{"compound": "loss of a C atom from CH2C* to the Si-terminated Mo3Si(110) surface, leaving CH2* + C*", "method": "r²SCAN+rVV10//rev-vdW-DF2", "remark": "the same calculation in rev-vdW-DF2 missed its lab check", "intrinsic activation energy of the surface step, from the adsorbed reactant [eV]": 1.80}
{"compound": "the reaction CH3N(C)CH2CH2N* → CH3NCH2CH2N* + C* on Al/Ni-terminated NiAl(110)", "method": "optB88-vdW//rev-vdW-DF2", "remark": "the same calculation in rev-vdW-DF2 missed its lab check", "intrinsic activation energy of the surface step, from the adsorbed reactant [eV]": 1.05}
{"compound": "the reaction SiCl3I* → SiCl2I* + Cl* on Ni/Si-terminated NiSi(111)", "method": "RPBE//rev-vdW-DF2", "remark": "the reactant is unbound in this method, so this means little", "intrinsic activation energy of the surface step, from the adsorbed reactant [eV]": 0.94}
{"compound": "the reaction BH2N(CH3)2* → N(CH3)2* + BH2* on Mo(110)", "method": "rev-vdW-DF2", "remark": "this method missed its lab check", "intrinsic activation energy of the surface step, from the adsorbed reactant [eV]": 1.23, "apparent activation energy relative to the gas-phase reactant [eV]": -1.27}
{"compound": "decomposition of surface-bound CHCHC to surface-bound CCHC and H on Rh(111) with 4.0 coadsorbed I atoms per nm²", "system": "1.01 nm² surface supercell", "method": "r²SCAN+rVV10//rev-vdW-DF2", "remark": "the same calculation in rev-vdW-DF2 missed its lab check on clean surfaces' barriers; the slab's lower magnetic state isn't used", "intrinsic activation energy of the surface step, from the adsorbed reactant [eV]": 0.82, "reverse activation energy relative to the separately adsorbed products [eV]": 0.52, "ΔE_TS relative to the clean surface (gas-phase reference for both) [eV]": 0.72}
{"compound": "the reaction Ti(CH3)* → Ti* + CH3* on Si-terminated C49-TiSi2(021) (axes a < c < b)", "method": "rev-vdW-DF2", "remark": "this method missed its lab check", "intrinsic activation energy of the surface step, from the adsorbed reactant [eV]": 1.09}
{"compound": "Hf(HBr)(NH)Br2(ads) → Hf(NH)Br2(ads) + HBr(ads) on mixed-terminated (Hf/N) HfN(100)", "method": "RPBE//rev-vdW-DF2", "remark": "freeing the products takes more than this barrier; a reactant or product has no intact minimum; further bonds break past the saddle", "intrinsic activation energy of the surface step, from the adsorbed reactant [eV]": 0.02}
{"compound": "the reaction WH(Cp)* → W(Cp)* + H* on W(110)", "method": "optB88-vdW//rev-vdW-DF2", "remark": "the same calculation in rev-vdW-DF2 missed its lab check", "intrinsic activation energy of the surface step, from the adsorbed reactant [eV]": 0.51}
{"compound": "Co(CH2CHCH2)(CO)2(ads) → Co(CO)2(ads) + CH2CHCH2(ads) on mixed-terminated (Co/Si) CoSi(100)", "method": "optB88-vdW//rev-vdW-DF2", "remark": "the same calculation in rev-vdW-DF2 missed its lab check", "intrinsic activation energy of the surface step, from the adsorbed reactant [eV]": 0.66}
{"compound": "H-transfer step from adsorbed CCHCH2CCCH2CH2CHO to the Ir(211) surface, CCHCH2CCCH2CH2CHO* → CCHCH2CCCH2CH2CO* + H*", "method": "r²SCAN+rVV10//rev-vdW-DF2", "remark": "the same calculation in rev-vdW-DF2 missed its lab check", "intrinsic activation energy of the surface step, from the adsorbed reactant [eV]": 0.35}
{"compound": "*Mo(NH)F3 → *Mo(HF)NF2 on β-Mo2N(001) (Mo/N termination)", "method": "r²SCAN+rVV10//rev-vdW-DF2", "remark": "the same calculation in rev-vdW-DF2 missed its lab check", "intrinsic activation energy of the surface step, from the adsorbed reactant [eV]": 2.26}
{"compound": "Al(C2H5)3_ad → Al(C2H5)2_ad + C2H5_ad on CuAl2(001) (θ phase, Al-terminated, 6.2 preadsorbed C2H5/nm²)", "system": "1.46 nm² surface supercell", "method": "optB88-vdW//rev-vdW-DF2", "remark": "the same calculation in rev-vdW-DF2 missed its lab check on clean surfaces' barriers; the surface itself rearranges; the layer rearranges into a higher form than its reference, and a lower one may exist", "intrinsic activation energy of the surface step, from the adsorbed reactant [eV]": 2.44, "apparent activation energy relative to the gas-phase reactant [eV]": 1.61}
{"compound": "the reaction SiHF3* → SiF3* + H* on Mo/Si-terminated tetragonal MoSi2(110)", "method": "r²SCAN+rVV10//rev-vdW-DF2", "remark": "the same calculation in rev-vdW-DF2 missed its lab check; it probably has a faster way to split; DFT didn't follow the whole path; an earlier saddle may be higher", "intrinsic activation energy of the surface step, from the adsorbed reactant [eV]": 1.04, "apparent activation energy relative to the gas-phase reactant [eV]": -0.16}
{"compound": "COOH(ads) → CO(ads) + OH(ads) on mixed-terminated (Al/Rh) RhAl(110)", "method": "RPBE//rev-vdW-DF2", "remark": "the saddle is mainly another motion than the bond's breaking", "intrinsic activation energy of the surface step, from the adsorbed reactant [eV]": 0.45}
{"compound": "reaction cyclo[C(CH2CH3)CH2CH2CHCH]* → EtCpH* + H* on Al-terminated RuAl(100)", "system": "EtCpH: 1-ethylcyclopentadiene", "method": "r²SCAN+rVV10//rev-vdW-DF2", "remark": "the same calculation in rev-vdW-DF2 missed its lab check", "intrinsic activation energy of the surface step, from the adsorbed reactant [eV]": 1.25}
{"compound": "IrAl(110), Al/Ir-terminated: cyclo[CCCH2CHCHCHCHCH2]* → cyclo[CCCH2CHCHCHCHCH]* + H*", "method": "optB88-vdW//rev-vdW-DF2", "remark": "the same calculation in rev-vdW-DF2 missed its lab check", "intrinsic activation energy of the surface step, from the adsorbed reactant [eV]": 1.68}
{"compound": "dissociation of adsorbed RuCl(CO)3 into adsorbed Ru(CO)3 and adsorbed Cl on the Ru/Si-terminated (110) surface of CsCl-type RuSi", "method": "RPBE//rev-vdW-DF2", "intrinsic activation energy of the surface step, from the adsorbed reactant [eV]": 0.37}
{"compound": "the reaction CH2C(N)CH2O* → CH2C(N)CHO* + H* on Cu(111)", "method": "rev-vdW-DF2", "remark": "this method missed its lab check", "intrinsic activation energy of the surface step, from the adsorbed reactant [eV]": 0.98}
{"compound": "splitting of an adsorbed H2 molecule into 2 H adatoms on I-precovered Ru(0001), I coverage 5.9 nm⁻²", "system": "1.02 nm² surface supercell", "method": "rev-vdW-DF2", "remark": "this method missed its lab check on clean surfaces' barriers", "intrinsic activation energy of the surface step, from the adsorbed reactant [eV]": 0.08, "reverse activation energy relative to the separately adsorbed products [eV]": 0.31, "apparent activation energy relative to the gas-phase reactant [eV]": -0.42, "ΔE_TS relative to the clean surface (gas-phase reference for both) [eV]": 0.07}
{"compound": "dissociation of cyclo[CH2CH2CH2CH2CHCH]* into cyclo[CH2CH2CH2CHCHCH]* and H* on the Si-terminated (112) surface of tetragonal WSi2", "method": "r²SCAN+rVV10//rev-vdW-DF2", "remark": "the same calculation in rev-vdW-DF2 missed its lab check", "intrinsic activation energy of the surface step, from the adsorbed reactant [eV]": 0.77, "apparent activation energy relative to the gas-phase reactant [eV]": -0.79}
{"compound": "surface reaction Al(CH3)Br_ads → AlBr_ads + CH3_ads on Al3Ti(110), Al termination", "method": "RPBE//rev-vdW-DF2", "intrinsic activation energy of the surface step, from the adsorbed reactant [eV]": 0.46}
{"compound": "cyclo[CH(SiI3)CHCHCHCH]* → cyclo[CH(SiI2)CHCHCHCH]* + I* on Si-terminated IrSi(011) (b < a < c)", "method": "optB88-vdW//rev-vdW-DF2", "remark": "the same calculation in rev-vdW-DF2 missed its lab check", "intrinsic activation energy of the surface step, from the adsorbed reactant [eV]": 0.46, "apparent activation energy relative to the gas-phase reactant [eV]": -1.43}
{"compound": "Ta(NH2)Cl3* → Ta(NH)Cl3* + H* on the N-terminated ε-TaN(10-11) surface", "method": "RPBE//rev-vdW-DF2", "remark": "the saddle is mainly another motion than the bond's breaking; further bonds break past the saddle", "intrinsic activation energy of the surface step, from the adsorbed reactant [eV]": 0.97}
{"compound": "the reaction TiCp(NH)Cl* → TiCpCl* + NH* on N/Ti-terminated TiN(100)", "method": "rev-vdW-DF2", "remark": "this method missed its lab check", "intrinsic activation energy of the surface step, from the adsorbed reactant [eV]": 2.45}
{"compound": "loss of one Cl atom from adsorbed Al(C2H5)2Cl to the Al/Co-terminated CoAl(110) surface, leaving Al(C2H5)2* and Cl*", "method": "rev-vdW-DF2", "remark": "this method missed its lab check", "intrinsic activation energy of the surface step, from the adsorbed reactant [eV]": 0.02, "apparent activation energy relative to the gas-phase reactant [eV]": -1.75}
{"compound": "Cl atom transfer from adsorbed SiCl3 to the Si-terminated Mo5Si3(110) surface, leaving SiCl2*", "method": "rev-vdW-DF2", "remark": "this method missed its lab check", "intrinsic activation energy of the surface step, from the adsorbed reactant [eV]": 0.31}
{"compound": "the reaction SiH2Cl2* → SiHCl2* + H* on Ni-terminated δ-Ni2Si(100) (axes b < a < c)", "method": "optB88-vdW//rev-vdW-DF2", "remark": "the same calculation in rev-vdW-DF2 missed its lab check; it probably has a faster way to split", "intrinsic activation energy of the surface step, from the adsorbed reactant [eV]": 0.08, "apparent activation energy relative to the gas-phase reactant [eV]": -1.64}